DFT results

Task: estimate the PET-OMat-S (machine-learned potential) result for Ti3Mo3Cu7 (R3m).
Answer: single-crystal elastic constant C44 58.71 GPa, isotropic Poisson ratio (VRH) 0.369, isotropic aggregate V_P 5.199 km/s, polycrystalline transverse sound velocity 2.368 km/s and elastic Debye temperature θ_D 331.9 K

Q: What does DFT-PBEsol give for W (Im-3m)?
A: The single-crystal elastic constant C44 is 151.0 GPa, the isotropic Poisson ratio (VRH) is 0.292, the isotropic aggregate V_P is 5.242 km/s, the polycrystalline transverse sound velocity is 2.839 km/s and the elastic Debye temperature θ_D is 376.9 K.
In the lab, W (Im-3m) shows a C44 of 151 GPa (bcc, single crystal, 298 K), a Poisson's ratio of 0.28 (wire), a longitudinal speed of sound of 5221 m/s (293 K), a transverse speed of sound of 2887 m/s (293 K) and a Debye temperature of 310 K (3-layer polytype, calorimetric, fitted where Cm = half of 3R).

Q: What does DFT-r2SCAN give for In3P2Sb (P3m1)?
A: The single-crystal elastic constant C44 is 24.76 GPa, the isotropic Poisson ratio (VRH) is 0.284, the estimated Vickers hardness (empirical correlation) is 4.293 GPa, the isotropic aggregate V_P is 4.302 km/s, the polycrystalline transverse sound velocity is 2.363 km/s and the elastic Debye temperature θ_D is 256.1 K.

Task: estimate the SevenNet-0 (machine-learned potential) result for Hf2N5Ti2V (R3m).
Answer: single-crystal elastic constant C44 105.2 GPa, isotropic Poisson ratio (VRH) 0.352, isotropic aggregate V_P 6.333 km/s, polycrystalline transverse sound velocity 3.024 km/s and elastic Debye temperature θ_D 464.4 K

Q: What does MACE-MPA-0+D3(BJ) (machine-learned potential) give for Au4CsLaO8 (I-4)?
A: The single-crystal elastic constant C44 is 36.58 GPa, the isotropic Poisson ratio (VRH) is 0.350, the isotropic aggregate V_P is 3.936 km/s, the polycrystalline transverse sound velocity is 1.892 km/s and the elastic Debye temperature θ_D is 255.9 K.

Q: What does DFT-PBE give for rhombohedral Bi (R-3m)?
A: The single-crystal elastic constant C44 is 7.67 GPa.
As measured, it has a C44 of 11.23 GPa (single crystal, 298 K, adiabatic).

Task: estimate the DFT-PBEsol result for Al2BiP (R3m).
Answer: single-crystal elastic constant C44 25.52 GPa

Task: estimate the SevenNet-0 (machine-learned potential) result for ordered Zn3P0.5As1.5 (R-3m).
Answer: single-crystal elastic constant C44 15.07 GPa